| formula | symmetry | system | theory | remark | substitutional energy [eV] |
|---|---|---|---|---|---|
| Ag<sub>2</sub>BiInS<sub>4</sub> | Pmn2<sub>1</sub> | point defect Hg<sub>In</sub>, 1 in 4 | AM05 | doubtful: it includes the strain energy of another functional's geometry | 1.35 |
| Ge<sub>6</sub>PbSi<sub>5</sub> | P3m1 | point defect As<sub>Ge</sub> (site 2 of 6), 1 in 18 | DFT (LDA) | doubtful: it includes the strain energy of another functional's geometry | 0.06 |
| Al<sub>6</sub>Ge<sub>5</sub> | R-3c | point defect Cd<sub>Ge</sub> (6-fold site), 1 in 20 | DFT-PBEsol | - | 1.23 |
| Pb<sub>4</sub>SeTe<sub>3</sub> | Pm | point defect Sb<sub>Pb</sub> (site 3 of 4), 1 in 16 | DFT (LDA) | - | 1.13 |
| Mo<sub>2</sub>Nb<sub>2</sub>P<sub>7</sub>Ta<sub>3</sub> | P3m1 | point defect Hf<sub>Nb</sub> (site 2 of 2), 1 in 6 | DFT (r2SCAN) | - | -0.21 |
| HfGa2-type Al<sub>2</sub>Ti | - | point defect Sb<sub>Ti</sub>, 1 in 8 | hybrid DFT (HSE06) | - | 2.82 |
| Hf<sub>2</sub>SSe<sub>3</sub> | - | point defect Te<sub>Se</sub> (site 1 of 3) in a sheet, 1 in 18 | DFT (r2SCAN) | - | 0.87 |
| 3R beta-CCuNS | R3m | point defect Ge<sub>N</sub>, 1 in 13 | r2SCAN+rVV10 | doubtful: it includes the strain energy of another functional's geometry | 3.67 |
| FeIr<sub>7</sub> | I4/mmm | point defect Cu<sub>Fe</sub>, 1 in 4 | DFT-PBEsol | - | 0.79 |
| BaCu2SnSe4 | Ama2 | Ga substituting for Sn, 1 in 4 | vdW-DF2 | doubtful: it includes the strain energy of another functional's geometry | -0.45 |
| Ge<sub>3</sub>Si<sub>5</sub> | P2/m | point defect Sb<sub>Si</sub> (site 3 of 5), 1 in 20 | optB88-vdW | doubtful: it includes the strain energy of another functional's geometry | 0.99 |
| Si<sub>4</sub>Sn | Imm2 | point defect Pb<sub>Sn</sub>, 1 in 10 | PET-MAD-S 1.6 (machine-learned potential) | - | 0.69 |
| CoNiCuSi | F-43m | Au substituting for Co, 1 in 8 | PET-OMat-S (machine-learned potential) | - | 1.34 |
| WZ indium monophosphide | - | point defect Hg<sub>In</sub>, 1 in 24 | hybrid DFT (HSE06) | doubtful: it includes the strain energy of another functional's geometry | 1.93 |
| IrLa<sub>8</sub>Pt<sub>2</sub>Ru | P2/m | point defect Au<sub>Pt</sub>, 1 in 8 | vdW-DF2 | doubtful: it includes the strain energy of another functional's geometry | 1.21 |
| spinel Cu<sub>2</sub>GeO<sub>4</sub> | I4<sub>1</sub>/amd | point defect Ir<sub>Cu</sub>, 1 in 8 | PET-OMat-S (machine-learned potential) | - | 1.85 |